Computed values

r2SCAN+U run on CaCrP2O7 (space group P21/c) finished: shear modulus of elasticity = 40 GPa, elastic modulus = 102 GPa
DFT (r2SCAN) run on NiMgLi₃O₂F₃ (space group P4/nmm) finished: shear modulus of elasticity = 79 GPa, elastic modulus = 193 GPa
DFT (r2SCAN) run on Ba4MnNb3O12 (space group Im-3m) finished: shear modulus of elasticity = 86 GPa, elastic modulus = 218 GPa
r2SCAN+rVV10 run on ScAgSe₂ (space group R3̄m) finished: shear modulus of elasticity = 20 GPa, elastic modulus = 55 GPa
r2SCAN+U run on YCrGeO5 (space group Pbam) finished: shear modulus of elasticity = 95 GPa, elastic modulus = 243 GPa
r2SCAN+rVV10 run on ZrScLi₂Sb₈O₁₅N (space group C2) finished: shear modulus of elasticity = 20 GPa, elastic modulus = 54 GPa
DFT (r2SCAN) run on Ti₄Ge₂N₇ (space group P3̄m1) finished: shear modulus of elasticity = 93 GPa, elastic modulus = 223 GPa
DFT (r2SCAN) run on Bi₄Hf₃CsSb (space group P3m1) finished: shear modulus of elasticity = 12 GPa, elastic modulus = 31 GPa
DFT (r2SCAN) run on Hg₂Mg (space group I4/mmm) finished: shear modulus of elasticity = 12 GPa, elastic modulus = 33 GPa
DFT (r2SCAN) run on NbYB₄ (space group Pmmm) finished: shear modulus of elasticity = 208 GPa, elastic modulus = 475 GPa
r2SCAN+rVV10 run on CsBiO2 (space group C2/c) finished: shear modulus of elasticity = 14 GPa, elastic modulus = 35 GPa
DFT (r2SCAN) run on Fe₂SrO₄ (space group Pca2₁) finished: shear modulus of elasticity = 31 GPa, elastic modulus = 80 GPa
DFT (r2SCAN) run on GaCrB₂O₆ (space group R3̄) finished: shear modulus of elasticity = 123 GPa, elastic modulus = 309 GPa
r2SCAN+rVV10 run on SnAl₂GaKP₄ (space group P3m1) finished: shear modulus of elasticity = 33 GPa, elastic modulus = 83 GPa
DFT (r2SCAN) run on TiTaO4 (space group Cmm2) finished: shear modulus of elasticity = 100 GPa, elastic modulus = 260 GPa
DFT (r2SCAN) run on Cs3AlO3 (space group P21/c) finished: shear modulus of elasticity = 10 GPa, elastic modulus = 26 GPa